DFT results

r2SCAN shifted to the HSE06 gap predicts that NaSbCl2F4 (space group P42/m) has a threshold energy for direct absorption of 1 per micrometer of 5.45 eV, a computed onset–gap separation (E_onset − E_gap) of 0.36 eV, a threshold energy for direct absorption of 10 per micrometer of 6.59 eV, a direct absorption coefficient at 589 nm of 0.00 per μm and an ideal solar cell efficiency η (thickness L = 0.5 μm, direct absorption) of 0.0 %. r2SCAN shifted to the HSE06 gap predicts that CuMg2(AsO4)2 (space group #2) has a threshold energy for direct absorption of 1 per micrometer of 4.30 eV, a computed onset–gap separation (E_onset − E_gap) of 0.01 eV, a threshold energy for direct absorption of 10 per micrometer of 5.41 eV, a direct absorption coefficient at 589 nm of 0.00 per μm and an ideal solar cell efficiency η (thickness L = 0.5 μm, direct absorption) of 0.0 %. r2SCAN shifted to the HSE06 gap predicts that Rb3(O2)F5 (space group #9) has a threshold energy for direct absorption of 1 per micrometer of 2.91 eV, a computed onset–gap separation (E_onset − E_gap) of 0.00 eV, a threshold energy for direct absorption of 10 per micrometer of 2.98 eV, a direct absorption coefficient at 589 nm of 0.00 per μm and an ideal solar cell efficiency η (thickness L = 0.5 μm, direct absorption) of 2.9 %. r2SCAN+rVV10 shifted to the HSE06 gap gives AgPbBrCl2 (space group #11) a threshold energy for direct absorption of 1 per micrometer of 3.40 eV, a computed onset–gap separation (E_onset − E_gap) of 0.09 eV, a threshold energy for direct absorption of 10 per micrometer of 3.99 eV, a direct absorption coefficient at 589 nm of 0.00 per μm and an ideal solar cell efficiency η (thickness L = 0.5 μm, direct absorption) of 1.8 %. r2SCAN shifted to the HSE06 gap predicts that caesium pentafluorotellurate(IV) (space group #62) has a threshold energy for direct absorption of 1 per micrometer of 6.61 eV, a computed onset–gap separation (E_onset − E_gap) of 0.22 eV, a threshold energy for direct absorption of 10 per micrometer of 7.01 eV, a direct absorption coefficient at 589 nm of 0.00 per μm and an ideal solar cell efficiency η (thickness L = 0.5 μm, direct absorption) of 0.0 %. r2SCAN shifted to the HSE06 gap gives Li10PbSi2O10 (space group #12) a threshold energy for direct absorption of 1 per micrometer of 4.88 eV, a computed onset–gap separation (E_onset − E_gap) of 0.88 eV, a threshold energy for direct absorption of 10 per micrometer of 4.93 eV, a direct absorption coefficient at 589 nm of 0.00 per μm and an ideal solar cell efficiency η (thickness L = 0.5 μm, direct absorption) of 0.0 %. r2SCAN shifted to the HSE06 gap gives Na2HfS3 (space group #12) a threshold energy for direct absorption of 1 per micrometer of 3.48 eV, a computed onset–gap separation (E_onset − E_gap) of 0.46 eV, a threshold energy for direct absorption of 10 per micrometer of 3.61 eV, a direct absorption coefficient at 589 nm of 0.00 per μm and an ideal solar cell efficiency η (thickness L = 0.5 μm, direct absorption) of 1.3 %. r2SCAN shifted to the HSE06 gap+SOC predicts that Cs3BaPb2F9 (space group #164) has a threshold energy for direct absorption of 1 per micrometer of 4.28 eV, a computed onset–gap separation (E_onset − E_gap) of 0.01 eV, a threshold energy for direct absorption of 10 per micrometer of 5.14 eV, a direct absorption coefficient at 589 nm of 0.00 per μm and an ideal solar cell efficiency η (thickness L = 0.5 μm, direct absorption) of 0.0 %. r2SCAN shifted to the HSE06 gap predicts that Sr9Cu2Zn4O14 (space group C2/m) has a threshold energy for direct absorption of 1 per micrometer of 4.11 eV, a computed onset–gap separation (E_onset − E_gap) of 0.48 eV, a threshold energy for direct absorption of 10 per micrometer of 4.69 eV, a direct absorption coefficient at 589 nm of 0.00 per μm and an ideal solar cell efficiency η (thickness L = 0.5 μm, direct absorption) of 0.1 %. r2SCAN+U shifted to the HSE06 gap predicts that cesium iron(III) diphosphate (space group #14) has a threshold energy for direct absorption of 1 per micrometer of 4.02 eV, a computed onset–gap separation (E_onset − E_gap) of 0.07 eV, a threshold energy for direct absorption of 10 per micrometer of 4.25 eV, a direct absorption coefficient at 589 nm of 0.00 per μm and an ideal solar cell efficiency η (thickness L = 0.5 μm, direct absorption) of 0.0 %. r2SCAN shifted to the HSE06 gap predicts that Rb2VOF5 (space group #107) has a threshold energy for direct absorption of 1 per micrometer of 5.57 eV, a computed onset–gap separation (E_onset − E_gap) of 0.63 eV, a threshold energy for direct absorption of 10 per micrometer of 5.96 eV, a direct absorption coefficient at 589 nm of 0.00 per μm and an ideal solar cell efficiency η (thickness L = 0.5 μm, direct absorption) of 0.0 %. r2SCAN+U shifted to the HSE06 gap gives ZnV2O4 (space group #88) a threshold energy for direct absorption of 1 per micrometer of 2.94 eV, a computed onset–gap separation (E_onset − E_gap) of 0.17 eV, a threshold energy for direct absorption of 10 per micrometer of 2.98 eV, a direct absorption coefficient at 589 nm of 0.00 per μm and an ideal solar cell efficiency η (thickness L = 0.5 μm, direct absorption) of 4.5 %. r2SCAN+U+rVV10 shifted to the HSE06 gap gives NiCl2·2H2O (space group C2/m) a threshold energy for direct absorption of 1 per micrometer of 5.10 eV, a computed onset–gap separation (E_onset − E_gap) of 0.68 eV, a threshold energy for direct absorption of 10 per micrometer of 5.28 eV, a direct absorption coefficient at 589 nm of 0.00 per μm and an ideal solar cell efficiency η (thickness L = 0.5 μm, direct absorption) of 0.0 %. r2SCAN shifted to the HSE06 gap+SOC gives BaSr2PbF8 (space group #139) a threshold energy for direct absorption of 1 per micrometer of 6.33 eV, a computed onset–gap separation (E_onset − E_gap) of 0.11 eV, a threshold energy for direct absorption of 10 per micrometer of 6.33 eV, a direct absorption coefficient at 589 nm of 0.00 per μm and an ideal solar cell efficiency η (thickness L = 0.5 μm, direct absorption) of 0.0 %. r2SCAN+rVV10 shifted to the HSE06 gap predicts that KPtPS4 (space group I4/mcm) has a threshold energy for direct absorption of 1 per micrometer of 3.48 eV, a computed onset–gap separation (E_onset − E_gap) of 0.68 eV, a threshold energy for direct absorption of 10 per micrometer of 3.63 eV, a direct absorption coefficient at 589 nm of 0.00 per μm and an ideal solar cell efficiency η (thickness L = 0.5 μm, direct absorption) of 1.3 %. r2SCAN+rVV10 shifted to the HSE06 gap gives Al2S2BrCl (space group #8) a threshold energy for direct absorption of 1 per micrometer of 5.18 eV, a computed onset–gap separation (E_onset − E_gap) of 0.77 eV, a threshold energy for direct absorption of 10 per micrometer of 5.93 eV, a direct absorption coefficient at 589 nm of 0.00 per μm and an ideal solar cell efficiency η (thickness L = 0.5 μm, direct absorption) of 0.0 %. r2SCAN+rVV10 shifted to the HSE06 gap predicts that Cs2NaAlBr6 (space group P-3m1) has a threshold energy for direct absorption of 1 per micrometer of 4.75 eV, a computed onset–gap separation (E_onset − E_gap) of 0.32 eV, a threshold energy for direct absorption of 10 per micrometer of 5.74 eV, a direct absorption coefficient at 589 nm of 0.00 per μm and an ideal solar cell efficiency η (thickness L = 0.5 μm, direct absorption) of 0.0 %. r2SCAN shifted to the HSE06 gap gives BiCu2O2(AsO4) (space group #62) a threshold energy for direct absorption of 1 per micrometer of 3.60 eV, a computed onset–gap separation (E_onset − E_gap) of 0.01 eV, a threshold energy for direct absorption of 10 per micrometer of 4.07 eV, a direct absorption coefficient at 589 nm of 0.00 per μm and an ideal solar cell efficiency η (thickness L = 0.5 μm, direct absorption) of 0.9 %. r2SCAN shifted to the HSE06 gap predicts that Ba4Nb2WO12 (space group #160) has a threshold energy for direct absorption of 1 per micrometer of 4.41 eV, a computed onset–gap separation (E_onset − E_gap) of 0.24 eV, a threshold energy for direct absorption of 10 per micrometer of 4.73 eV, a direct absorption coefficient at 589 nm of 0.00 per μm and an ideal solar cell efficiency η (thickness L = 0.5 μm, direct absorption) of 0.0 %. r2SCAN+rVV10 shifted to the HSE06 gap gives Fr2HgCl4 (space group I4/mmm) a threshold energy for direct absorption of 1 per micrometer of 3.86 eV, a computed onset–gap separation (E_onset − E_gap) of 1.29 eV, a threshold energy for direct absorption of 10 per micrometer of 4.02 eV, a direct absorption coefficient at 589 nm of 0.00 per μm and an ideal solar cell efficiency η (thickness L = 0.5 μm, direct absorption) of 0.1 %. r2SCAN+rVV10 shifted to the HSE06 gap predicts that KCaHoBr6 (space group #163) (remark: 4f levels left out) has a threshold energy for direct absorption of 1 per micrometer of 5.88 eV, a computed onset–gap separation (E_onset − E_gap) of 0.08 eV, a threshold energy for direct absorption of 10 per micrometer of 5.98 eV, a direct absorption coefficient at 589 nm of 0.00 per μm and an ideal solar cell efficiency η (thickness L = 0.5 μm, direct absorption) of 0.0 %. r2SCAN shifted to the HSE06 gap gives Sr2PbZrO6 (space group P21/c) a threshold energy for direct absorption of 1 per micrometer of 4.20 eV, a computed onset–gap separation (E_onset − E_gap) of 0.42 eV, a threshold energy for direct absorption of 10 per micrometer of 4.51 eV, a direct absorption coefficient at 589 nm of 0.00 per μm and an ideal solar cell efficiency η (thickness L = 0.5 μm, direct absorption) of 0.0 %. r2SCAN+U shifted to the HSE06 gap predicts that Ba7CuFe6F34 (space group C2/m) has a threshold energy for direct absorption of 1 per micrometer of 6.00 eV, a computed onset–gap separation (E_onset − E_gap) of 1.48 eV, a threshold energy for direct absorption of 10 per micrometer of 7.71 eV, a direct absorption coefficient at 589 nm of 0.00 per μm and an ideal solar cell efficiency η (thickness L = 0.5 μm, direct absorption) of 0.0 %. r2SCAN shifted to the HSE06 gap+SOC gives Fr2ThF6 (space group #189) a threshold energy for direct absorption of 1 per micrometer of 8.07 eV, a computed onset–gap separation (E_onset − E_gap) of 0.08 eV, a threshold energy for direct absorption of 10 per micrometer of 8.64 eV, a direct absorption coefficient at 589 nm of 0.00 per μm and an ideal solar cell efficiency η (thickness L = 0.5 μm, direct absorption) of 0.0 %.